Simulation summary

crystal, symmetry, case, functional, nucleus-to-nucleus film thickness excluding hydrogen atoms [Å], d_min (non-H atoms only) [Å]
orthorhombic ordered Si0.5Ge0.25Sn0.25(100) surface, Ama2, "8.0 Å film, hydrogen-capped", r²SCAN, 6.740, 2.384
monoclinic ordered Si0.5Ge0.5(010) surface, Cm, "5.9 Å film, hydrogen-capped", r²SCAN, 3.912, 2.340